Simulation summary

HSE06 gives the Sc-Ta pair (Sc_{Zr}–Ta_{Zr}) in monoclinic ZrO2 (charge -1, spin 1/2, about C1 symmetry, nucleus: Zr with 7 O at 2.06 to 2.26 Å, 3.47 Å from the atom with the most spin) (remark: not checked against measurements) a ⁹¹Zr quadrupole coupling constant C_Q of -21.7 MHz and an asymmetry parameter of the electric-field-gradient (EFG) tensor of 0.13.
DD-PBE0 on HSE06 geometries gives the Y-H pair (Y_{Hf}–H_{i}) in HfZrO4 [Pc, No. 7] (polar orthorhombic phase, Hf and Zr in alternate (001) planes, charge -1, spin 1/2, about C1 symmetry, nucleus: Zr with 7 O at 2.03 to 2.30 Å, 3.55 Å from the atom with the most spin) (remark: not checked against measurements; this charge is never the stable one; the sign means little, as η is near 1) a ⁹¹Zr quadrupole coupling constant C_Q of 21.2 MHz.